First-principles data

r²SCAN's bands fitted to HSE06's (with spin-orbit coupling) run on MgBeSi2P4 (space group I-4) finished: electronic band gap used (HSE06 hybrid functional, spin-orbit effects included) = 1.94 eV